Simulation summary

Crystal; Method; Remark; Forward activation barrier from the adsorbed reactant [eV]
dissociation of adsorbed SiIN(CH3)2 into SiN(CH3)2* and I* on Si-terminated Mo3Si(110); r2SCAN+rVV10//rev-vdW-DF2; the same calculation in rev-vdW-DF2 missed its lab check; 0.32